DFT results

Within DFT (r2SCAN), C on Al's site next to Si on Al's site in alpha-Al2O3 [R-3c] (charge +1, C3 symmetry) is found to have a mean distance from C to 3 O neighbours (for the defect's C) of 1.400 Å, a mean distance from Si to 3 O neighbours (for the defect's Si) of 1.762 Å and a net spin moment of 1 μB.